titanium manganese silicide (Ti<sub>3</sub>Mn<sub>4</sub>Si<sub>4</sub>) in Immm / r²SCAN / product of resistivity and electron mean free path along the least favourable axis 44.6 ×10⁻¹⁶ Ω m²
Y-Cu-Ga compound Y<sub>2</sub>CuGa<sub>3</sub> in Fmmm / r²SCAN / absorptive part of the interband relative permittivity at 3 eV 11 / absorptive part of the interband relative permittivity at 5 eV 10
europium iridium germanide (EuIrGe<sub>2</sub>) in Cmcm / r²SCAN / calculated bandgap energy 0.0 eV
radium europium niobium oxide (Ra<sub>2</sub>EuNbO<sub>6</sub>) in Fm-3m / HSE / calculated bandgap energy 3.6 eV
ThB12 in Fm-3m / r²SCAN / V/N 8 Å³ per atom
C<sub>14</sub>H<sub>13</sub>BrN<sub>2</sub>OS in P-1 / HSE / calculated bandgap energy 3.5 eV
MgSn3Br2Cl6 in C2/m / r²SCAN+rVV10 / magnesium electric field gradient (V<sub>zz</sub>) -0.62 ×10²¹ V/m² / asymmetry parameter of the electric field gradient at Mg 0.38 / absolute value of the nuclear quadrupole coupling constant of magnesium 2.97 MHz / maximum magnesium nuclear quadrupole resonance (NQR) frequency 0.867 MHz / bromine electric field gradient (V<sub>zz</sub>) 17.4 ×10²¹ V/m² / asymmetry parameter of the electric field gradient at Br 0.73
ScPaCl₆ in C2/m, no. 12 / r²SCAN+rVV10 / effective mass of holes in the [101] direction 0.41 m_0 / hole effective mass along the b axis 16 m_0 / effective mass of holes in the [10−1] direction 35 m_0
Sn₃TeSeS in P2₁/m, no. 11 / r²SCAN / r2SCAN gap without SOC 0.39 eV
gadolinium bismuth oxide (Gd<sub>3</sub>Bi<sub>2</sub>O<sub>8</sub>) in Cm / r²SCAN / C<sub>11</sub> 207 GPa / C<sub>12</sub> 92.5 GPa / C<sub>13</sub> 91.4 GPa / C<sub>22</sub> 150 GPa / C<sub>23</sub> 68.3 GPa / C<sub>33</sub> 181 GPa
potassium hexachlorocadmate in R-3c / r²SCAN+rVV10 / Pugh's ratio B/G 1.80 / compressional wave velocity 3.79 km/s / v<sub>t</sub> 2.14 km/s / v<sub>m</sub> 2.38 km/s / θ<sub>D</sub> 234 K / κ<sub>min</sub> 0.49 W/(m K)
rubidium hafnium oxide (Rb<sub>4</sub>Hf<sub>5</sub>O<sub>12</sub>) in P-3m1 / r²SCAN / E<sub>coh</sub> with spin-orbit coupling 6.39 eV/atom
La-Pd-Al compound LaPd<sub>8</sub>Al<sub>4</sub> in I4/mmm / r²SCAN / average atomic basin volume of lanthanum from Bader analysis 19.3 Å³ / average atomic basin volume of palladium from Bader analysis 20.1 Å³ / average atomic basin volume of aluminum from Bader analysis 7.2 Å³
hafnium rhodium telluride (Hf<sub>6</sub>RhTe<sub>2</sub>) in P-62m / r²SCAN / R at λ = 450 nm 50 % / R at λ = 550 nm 52 % / R at λ = 633 nm 56 % / R at λ = 650 nm 58 %
Hf<sub>2</sub>Sb<sub>3</sub>Te in Cm / r²SCAN+rVV10 / average atomic basin volume of hafnium from Bader analysis 15.3 Å³ / average atomic basin volume of antimony from Bader analysis 28.8 Å³ / average atomic basin volume of tellurium from Bader analysis 30.1 Å³
Sr2InSbS5 in Cmc21 / r²SCAN+rVV10 / mass density 4.30 g cm⁻³
Sc-Mg-In compound Sc<sub>3</sub>MgIn<sub>4</sub> in I4/mmm / r²SCAN / R at λ = 450 nm 52 % / R at λ = 550 nm 51 % / R at λ = 633 nm 52 % / R at λ = 650 nm 52 %
sodium platinum sulfide (Na<sub>2</sub>PtS<sub>3</sub>) in C2/m / r²SCAN / calculated E<sub>g</sub>^dir 1.51 eV / calculated SOC-corrected band gap 1.33 eV
Sc4Ni3Pt2 in C2/m / r²SCAN / L* (CIELAB colour) 74 / a* coordinate in CIELAB color space 1 / color parameter b* 0.00 / C*<sub>ab</sub> 1
rubidium sodium niobium oxide (RbNa<sub>2</sub>NbO<sub>4</sub>) in I-42m / r²SCAN / oxygen electric field gradient (V<sub>zz</sub>) -0.54 ×10²¹ V/m² / asymmetry parameter of the electric field gradient at O 0.06 / absolute value of the nuclear quadrupole coupling constant of oxygen 0.333 MHz / maximum oxygen nuclear quadrupole resonance (NQR) frequency 0.100 MHz
Tm-Ni-Al compound TmNiAl<sub>2</sub> in Cmcm / r²SCAN / L* (CIELAB colour) 78 / a* coordinate in CIELAB color space 2 / color parameter b* 0.00 / C*<sub>ab</sub> 2
thallium lead bromide (Tl<sub>2</sub>PbBr<sub>4</sub>) in Pbam / r²SCAN+rVV10 / effective mass of holes in the c direction 0.61 m_0 / a-axis hole mass m<sub>h</sub>,a 0.76 m_0 / hole effective mass along the b axis 1.5 m_0
CaHgP<sub>2</sub>O<sub>7</sub> in P-1 / r²SCAN / density-of-states mass of conduction electrons 0.64 m_0 / effective DOS N<sub>c</sub> (T = 300 K) 1.3e+19 cm^-3 / ΔE to next CB 1.43 eV / valence-band hole effective mass 3.4 m_0 / density-of-states mass m<sub>d</sub>* for holes 4.9 m_0 / effective density of states at the valence band edge at 300 K 2.7e+20 cm^-3
SrMgPt in P4/nmm / r²SCAN / partial DOS of Sr 4d states at E<sub>F</sub> per eV and Sr atom 0.29 / partial DOS of Pt 5d states at E<sub>F</sub> per eV and Pt atom 0.10